{"formula": "Ta-Be compound Ta₃Be₂", "sg": "P4/mbm", "xc": "Eliashberg theory (on r2SCAN's linear response, with PBEsol's spin-orbit correction)", "Sommerfeld coefficient γ (r2SCAN, SOC-corrected where applicable) [mJ/(mol K²)]": 13.26, "Tc (anisotropic Eliashberg, r2SCAN, any SOC correction included) [K]": 2.6, "total EPC strength": 0.60, "Tc (isotropic Migdal–Eliashberg) [K]": 2.5, "superconducting gap variation across the Fermi surface (r2SCAN, SOC-corrected where applicable) [%]": 38, "clean-limit London penetration depth (r2SCAN, with any spin-orbit correction) [nm]": 54, "experiment": "superconducting temperature 1 K (tetragonal)"}
{"formula": "titanium gallium antimonide Ti₁₀Ga₃Sb₃", "sg": "P6̄2m", "xc": "Eliashberg theory (on r2SCAN's linear response, with PBEsol's spin-orbit correction)", "Sommerfeld coefficient γ (r2SCAN, SOC-corrected where applicable) [mJ/(mol K²)]": 26.56, "Tc (anisotropic Eliashberg, r2SCAN, any SOC correction included) [K]": 0.0, "total EPC strength": 0.31, "Tc (isotropic Migdal–Eliashberg) [K]": 0.0, "product λ⟨ω²⟩ of EPC constant and mean square phonon frequency in r2SCAN, with any SOC correction [meV²]": 136, "logarithmic average phonon frequency ω_log in r2SCAN, including any spin-orbit correction [meV]": 16.8}
{"formula": "rock-salt InP", "sg": "Fm3̄m", "xc": "r2SCAN with the coupling to phonons", "Sommerfeld coefficient γ (r2SCAN, SOC-corrected where applicable) [mJ/(mol K²)]": 5.54}
{"formula": "molybdenum aluminum silicide Mo₃Al₂Si₄", "sg": "C2", "xc": "r2SCAN with the coupling to phonons", "Sommerfeld coefficient γ (r2SCAN, SOC-corrected where applicable) [mJ/(mol K²)]": 17.21}
{"formula": "Sr-Cu-Ga compound Sr₂CuGa", "sg": "R3m", "xc": "r2SCAN with the coupling to phonons", "Sommerfeld coefficient γ (r2SCAN, SOC-corrected where applicable) [mJ/(mol K²)]": 9.43}
{"formula": "tin sulfide Sn₂S₃", "sg": "P3̄m1", "xc": "Eliashberg theory (on r2SCAN's linear response, with PBEsol's spin-orbit correction)", "Sommerfeld coefficient γ (r2SCAN, SOC-corrected where applicable) [mJ/(mol K²)]": 3.02, "Tc (anisotropic Eliashberg, r2SCAN, any SOC correction included) [K]": 1.0, "total EPC strength": 0.547, "superconducting critical temperature Tc (isotropic Migdal–Eliashberg, r2SCAN, with any spin–orbit coupling correction) [K]": 0.7, "superconducting gap variation across the Fermi surface (r2SCAN, SOC-corrected where applicable) [%]": 124, "clean-limit London penetration depth (r2SCAN, with any spin-orbit correction) [nm]": 136}
{"formula": "indium sulfide In₃S₄", "sg": "C2/m", "xc": "r2SCAN with the coupling to phonons", "Sommerfeld coefficient γ (r2SCAN, SOC-corrected where applicable) [mJ/(mol K²)]": 4.44}
{"formula": "Zr-Cd compound Zr₂Cd₃", "sg": "I4/mmm", "case": "spin-orbit: if heavy", "xc": "r2SCAN with the coupling to phonons", "Sommerfeld coefficient γ (r2SCAN, SOC-corrected where applicable) [mJ/(mol K²)]": 11.44}
{"formula": "Ti₈C₄N", "sg": "R3̄m", "xc": "r2SCAN with the coupling to phonons", "Sommerfeld coefficient γ (r2SCAN, SOC-corrected where applicable) [mJ/(mol K²)]": 15.53}
{"formula": "Ba-Pd-Ga compound BaPdGa₆", "sg": "P4/mmm", "xc": "r2SCAN with the coupling to phonons", "Sommerfeld coefficient γ (r2SCAN, SOC-corrected where applicable) [mJ/(mol K²)]": 8.09}
{"formula": "lithium nickel silicide LiNi₄Si", "sg": "Cmmm", "xc": "r2SCAN with the coupling to phonons", "Sommerfeld coefficient γ (r2SCAN, SOC-corrected where applicable) [mJ/(mol K²)]": 8.32}
{"formula": "yttrium thallium nitride Y₆Tl₂N", "sg": "Fm3̄m", "xc": "Eliashberg theory (on r2SCAN's linear response, with PBEsol's spin-orbit correction)", "Sommerfeld coefficient γ (r2SCAN, SOC-corrected where applicable) [mJ/(mol K²)]": 18.75, "Tc (anisotropic Eliashberg, r2SCAN, any SOC correction included) [K]": 0.4, "total EPC strength": 0.41, "superconducting critical temperature Tc (isotropic Migdal–Eliashberg, r2SCAN, with any spin–orbit coupling correction) [K]": 0.3, "clean-limit London penetration depth (r2SCAN, with any spin-orbit correction) [nm]": 98, "clean-limit coherence length (r2SCAN, with any SOC correction) [nm]": 834}
{"formula": "Ti₃CdC₂ MAX phase", "xc": "r2SCAN with the coupling to phonons", "Sommerfeld coefficient γ (r2SCAN, SOC-corrected where applicable) [mJ/(mol K²)]": 5.88}
{"formula": "Ca-Pt-Al compound CaPtAl", "sg": "Pnma", "xc": "Eliashberg theory (on r2SCAN's linear response, with PBEsol's spin-orbit correction)", "Sommerfeld coefficient γ (r2SCAN, SOC-corrected where applicable) [mJ/(mol K²)]": 4.14, "Tc (anisotropic Eliashberg, r2SCAN, any SOC correction included) [K]": 0.0, "total EPC strength": 0.34, "Tc (isotropic Migdal–Eliashberg) [K]": 0.0, "product λ⟨ω²⟩ of EPC constant and mean square phonon frequency in r2SCAN, with any SOC correction [meV²]": 130, "logarithmic average phonon frequency ω_log in r2SCAN, including any spin-orbit correction [meV]": 13.5}
{"formula": "Y-Mg-Ag compound Y₄MgAg₃", "sg": "Pmmm", "xc": "r2SCAN with the coupling to phonons", "Sommerfeld coefficient γ (r2SCAN, SOC-corrected where applicable) [mJ/(mol K²)]": 23.35}
{"formula": "scandium gallium sulfide Sc₄GaS₃", "sg": "R3̄m", "case": "spin-orbit: if heavy", "xc": "r2SCAN with the coupling to phonons", "Sommerfeld coefficient γ (r2SCAN, SOC-corrected where applicable) [mJ/(mol K²)]": 14.02}
{"formula": "A15 Mo3Si", "sg": "Pm-3n", "xc": "r2SCAN with the coupling to phonons", "Sommerfeld coefficient γ (r2SCAN, SOC-corrected where applicable) [mJ/(mol K²)]": 5.89}
{"formula": "yttrium gallium selenide Y₃GaSe₂", "sg": "Immm", "xc": "r2SCAN with the coupling to phonons", "Sommerfeld coefficient γ (r2SCAN, SOC-corrected where applicable) [mJ/(mol K²)]": 3.07}
{"formula": "barium palladium antimonide BaPd₃Sb", "sg": "Imma", "xc": "Eliashberg theory (on r2SCAN's linear response, with PBEsol's spin-orbit correction)", "Sommerfeld coefficient γ (r2SCAN, SOC-corrected where applicable) [mJ/(mol K²)]": 4.20, "Tc (anisotropic Eliashberg, r2SCAN, any SOC correction included) [K]": 0.0, "total EPC strength": 0.22, "Tc (isotropic Migdal–Eliashberg) [K]": 0.0, "product λ⟨ω²⟩ of EPC constant and mean square phonon frequency in r2SCAN, with any SOC correction [meV²]": 30, "logarithmic average phonon frequency ω_log in r2SCAN, including any spin-orbit correction [meV]": 9.5}
{"formula": "SnSbTe₃", "sg": "R3m", "xc": "Eliashberg theory (on r2SCAN's linear response, with PBEsol's spin-orbit correction)", "Sommerfeld coefficient γ (r2SCAN, SOC-corrected where applicable) [mJ/(mol K²)]": 11.31, "Tc (anisotropic Eliashberg, r2SCAN, any SOC correction included) [K]": 2.6, "total EPC strength": 0.78, "Tc (isotropic Migdal–Eliashberg) [K]": 2.5, "superconducting gap variation across the Fermi surface (r2SCAN, SOC-corrected where applicable) [%]": 40, "clean-limit London penetration depth (r2SCAN, with any spin-orbit correction) [nm]": 100}
{"formula": "LaThN2", "sg": "R-3m", "xc": "Eliashberg theory (on r2SCAN's linear response, with PBEsol's spin-orbit correction)", "Sommerfeld coefficient γ (r2SCAN, SOC-corrected where applicable) [mJ/(mol K²)]": 4.67, "Tc (anisotropic Eliashberg, r2SCAN, any SOC correction included) [K]": 1.5, "total EPC strength": 0.47, "Tc (isotropic Migdal–Eliashberg) [K]": 1.4, "clean-limit London penetration depth (r2SCAN, with any spin-orbit correction) [nm]": 50, "clean-limit coherence length (r2SCAN, with any SOC correction) [nm]": 465}
{"formula": "TaBSe", "sg": "R3̄m", "xc": "Eliashberg theory (on r2SCAN's linear response, with PBEsol's spin-orbit correction)", "Sommerfeld coefficient γ (r2SCAN, SOC-corrected where applicable) [mJ/(mol K²)]": 1.47, "Tc (anisotropic Eliashberg, r2SCAN, any SOC correction included) [K]": 0.0, "total EPC strength": 0.27, "Tc (isotropic Migdal–Eliashberg) [K]": 0.0, "product λ⟨ω²⟩ of EPC constant and mean square phonon frequency in r2SCAN, with any SOC correction [meV²]": 416, "logarithmic average phonon frequency ω_log in r2SCAN, including any spin-orbit correction [meV]": 24.2}
{"formula": "nickel platinum silicide NiPtSi₂", "sg": "P2₁/m", "xc": "Eliashberg theory (on r2SCAN's linear response, with PBEsol's spin-orbit correction)", "Sommerfeld coefficient γ (r2SCAN, SOC-corrected where applicable) [mJ/(mol K²)]": 5.43, "Tc (anisotropic Eliashberg, r2SCAN, any SOC correction included) [K]": 0.6, "total EPC strength": 0.43, "Tc (isotropic Migdal–Eliashberg) [K]": 0.6, "clean-limit London penetration depth [nm]": 51, "clean-limit coherence length (r2SCAN, with any SOC correction) [nm]": 908}
{"formula": "LuNbC2", "sg": "R-3m", "xc": "Eliashberg theory (on r2SCAN's linear response, with PBEsol's spin-orbit correction)", "Sommerfeld coefficient γ (r2SCAN, SOC-corrected where applicable) [mJ/(mol K²)]": 1.74, "Tc (anisotropic Eliashberg, r2SCAN, any SOC correction included) [K]": 0.0, "total EPC strength": 0.32, "Tc (isotropic Migdal–Eliashberg) [K]": 0.0, "product λ⟨ω²⟩ of EPC constant and mean square phonon frequency in r2SCAN, with any SOC correction [meV²]": 522, "logarithmic average phonon frequency ω_log in r2SCAN, including any spin-orbit correction [meV]": 27.0}
{"formula": "La-Rh-Ga compound LaRhGa₄", "sg": "Pmma", "case": "spin-orbit: if heavy", "xc": "r2SCAN with the coupling to phonons", "Sommerfeld coefficient γ (r2SCAN, SOC-corrected where applicable) [mJ/(mol K²)]": 5.46}
{"formula": "hafnium zirconium oxide Hf₂ZrO", "sg": "Cc", "xc": "Eliashberg theory (on r2SCAN's linear response, with PBEsol's spin-orbit correction)", "Sommerfeld coefficient γ (r2SCAN, SOC-corrected where applicable) [mJ/(mol K²)]": 3.04, "Tc (anisotropic Eliashberg, r2SCAN, any SOC correction included) [K]": 0.0, "total EPC strength": 0.21, "Tc (isotropic Migdal–Eliashberg) [K]": 0.0, "product λ⟨ω²⟩ of EPC constant and mean square phonon frequency in r2SCAN, with any SOC correction [meV²]": 107, "logarithmic average phonon frequency ω_log in r2SCAN, including any spin-orbit correction [meV]": 16.4}
{"formula": "aluminum titanium nitride Al₂Ti₅N₃", "sg": "R3̄m", "xc": "r2SCAN with the coupling to phonons", "Sommerfeld coefficient γ (r2SCAN, SOC-corrected where applicable) [mJ/(mol K²)]": 16.56}
{"formula": "magnesium hafnium nitride MgHf₃N₄", "sg": "Pm3̄m", "xc": "Eliashberg theory (on r2SCAN's linear response, with PBEsol's spin-orbit correction)", "Sommerfeld coefficient γ (r2SCAN, SOC-corrected where applicable) [mJ/(mol K²)]": 4.12, "Tc (anisotropic Eliashberg, r2SCAN, any SOC correction included) [K]": 2.5, "total EPC strength": 0.52, "Tc (isotropic Migdal–Eliashberg) [K]": 2.5, "clean-limit London penetration depth (r2SCAN, with any spin-orbit correction) [nm]": 36, "clean-limit coherence length (r2SCAN, with any SOC correction) [nm]": 426}
{"formula": "MgRh3H", "sg": "Pm-3m", "xc": "r2SCAN with the coupling to phonons", "Sommerfeld coefficient γ (r2SCAN, SOC-corrected where applicable) [mJ/(mol K²)]": 6.92}
{"formula": "Pt-Zn-In compound Pt₆ZnIn", "sg": "P4/mmm", "xc": "Eliashberg theory (on r2SCAN's linear response, with PBEsol's spin-orbit correction)", "Sommerfeld coefficient γ (r2SCAN, SOC-corrected where applicable) [mJ/(mol K²)]": 26.00, "Tc (anisotropic Eliashberg, r2SCAN, any SOC correction included) [K]": 1.4, "total EPC strength": 0.55, "Tc (isotropic Migdal–Eliashberg) [K]": 1.2, "clean-limit London penetration depth [nm]": 57, "clean-limit coherence length (r2SCAN, with any SOC correction) [nm]": 248}
{"formula": "Zr3Ru4In", "sg": "Im-3m", "case": "spin-orbit: if heavy", "xc": "r2SCAN with the coupling to phonons", "Sommerfeld coefficient γ (r2SCAN, SOC-corrected where applicable) [mJ/(mol K²)]": 6.72}
{"formula": "yttrium bismuth telluride Y₅Bi₄Te", "sg": "I4/m", "xc": "Eliashberg theory (on r2SCAN's linear response, with PBEsol's spin-orbit correction)", "Sommerfeld coefficient γ (r2SCAN, SOC-corrected where applicable) [mJ/(mol K²)]": 7.30, "Tc (anisotropic Eliashberg, r2SCAN, any SOC correction included) [K]": 0.0, "total EPC strength": 0.18, "Tc (isotropic Migdal–Eliashberg) [K]": 0.0, "product λ⟨ω²⟩ of EPC constant and mean square phonon frequency in r2SCAN, with any SOC correction [meV²]": 39, "logarithmic average phonon frequency ω_log in r2SCAN, including any spin-orbit correction [meV]": 13.1}